Calculated properties

VF4 in P21/c, spins ferromagnetic by rev-vdW-DF2 => largest spin moment on one atom 0.982 μB
LuNbSe4 in C2/c, -1% biaxial strain in the (001) plane by r²SCAN => density of states within about 0.4 eV of the Fermi level 0.088 states/eV per atom, energy relative to the unstrained cell 1.670 meV/atom, mean in-plane stress, positive in tension -0.981 GPa
LaAu4Al3 in P4/mmm by PBEsol (remark: without LO-TO splitting) => top optical phonon 353 cm⁻¹
Sr2Pt3Ag4 in Fmmm by HSE12 => density of states within about 0.2 eV of the Fermi level 0.236 states/eV per atom
GeWS2Se2 in C2/m by r²SCAN (remark: doubtful: it includes the strain energy of another functional's geometry) => energy of formation -0.35 eV per atom
Bi8Te3 in R-3m, at 4 GPa by BEEF-vdW => volume 34.0 Å³ per atom
ScV2BSi in Cmcm by PBE => volume 14.6 Å³ per atom
EuPt in Cmcm by r²SCAN (remark: doubtful: it includes the strain energy of another functional's geometry) => energy of formation -1.07 eV per atom
Pt5PdGe3 in Amm2 by PET-OMat-S (machine-learned potential) => shear modulus (Hill average) 27.30 GPa, Young's modulus (Hill average) 77.78 GPa, Poisson's ratio (Hill average) 0.425, longitudinal speed of sound in a polycrystal 3.705 km/s, transverse speed of sound in a polycrystal 1.341 km/s, elastic Debye temperature 180.7 K
CrCu2ZnN in P4/mmm by r²SCAN (remark: doubtful) => volume 11.9 Å³ per atom
SrMgCdSi2 in P4_2/mmc by LDA => volume 21.1 Å³ per atom
Cu4SnPbS4Se2 in Cm, on the lattice of Cu4PbGeS4Se2 by PBEsol => density of states within about 0.4 eV of the Fermi level 0.345 states/eV per atom
K2Li2SrP2 in R-3m, -1% biaxial strain in the (0001) plane by PET-MAD-S 1.6 (machine-learned potential) => energy relative to the unstrained cell 1.141 meV/atom, mean in-plane stress, positive in tension -0.583 GPa
FeRu3Al12 in Amm2, -0.75% biaxial strain in the (001) plane by SevenNet-0 (machine-learned potential) => volume 16.5 Å³ per atom
SrTa4O11 in P6_322 by PBEsol => calculated smallest direct gap 3.709 eV
Ba3SnTe4 in Pmm2 by PBEsol (remark: without LO-TO splitting) => top optical phonon 127 cm⁻¹